| Compound | Space group | System | Theory | Remark | Result | observed |
|---|---|---|---|---|---|---|
| Fe3Co2Ni | P2/m | - | HSE06 hybrid DFT | doubtful: the cell isn't fully relaxed | theoretical band gap E_g 0.00 eV | - |
| Ti3Mo2Si2C7 | R3m | -2.25% isotropic strain within the (0001) plane | HSE06 hybrid DFT | - | strain energy per atom 15.85 meV/atom; ⟨σ_∥⟩ (tension positive) -9.875 GPa | - |
| Rb2ZrBr6 | Fm-3m | - | r2SCAN meta-GGA | - | formation enthalpy -1.99 eV/atom | - |
| B4P2AsSb | Pmm2 | - | AM05 | doubtful: it includes the strain energy of another functional's geometry | formation enthalpy -0.04 eV/atom | - |
| MgZr3Cu2NiAl2 | Amm2 | - | DFT (PBEsol) | - | frequency of the lowest Γ-point optical mode (negative values denote imaginary frequencies) 123.3 cm-1; electron-phonon mass enhancement parameter λ 0.360; electronic MFP λ_e (T = 300 K) 3.040 nm | - |
| Ti2TaBi | P4/mmm | - | PET-OMAD-S (machine-learned potential) | - | G_Hill 39.61 GPa; Young's modulus (Voigt–Reuss–Hill average) 106.4 GPa; stiffness matrix element C11 155.1 GPa; stiffness matrix element C12 111.0 GPa; stiffness matrix element C13 79.98 GPa; stiffness matrix element C33 167.9 GPa | - |
| Ga4SnSb2Te | I-42m | P = 4 GPa | PET-OMat-S (machine-learned potential) | - | frequency of the lowest Γ-point optical mode (negative values denote imaginary frequencies) 35.69 cm-1 | - |
| Pb3Zn3Se5Te | P3m1 | - | DFT (PBEsol) | - | theoretical band gap E_g 0.53 eV | - |
| AuGaTe2 | I-42d | +3.6% uniaxial strain along [110] | r2SCAN meta-GGA | without LO-TO splitting | top zone-centre optical mode 195 cm-1 | - |
| CaNb2O6 (calcium metaniobate) | C2/m | - | WC | doubtful: it includes the strain energy of another functional's geometry | formation enthalpy -2.95 eV/atom | CaNb2O6 (Pbcn): formation enthalpy -2675.2 kJ/mol (298 K) |
| ordered AlAs0.5Sb0.5 | Pmn2_1 | - | SCAN | - | formation enthalpy -0.38 eV/atom | - |
| LiAgS | F-43m | - | DFT (PBEsol) | doubtful: the cell is unstable against strain in DFT | stiffness matrix element C11 57.46 GPa; stiffness matrix element C12 67.37 GPa; stiffness matrix element C44 3.95 GPa | - |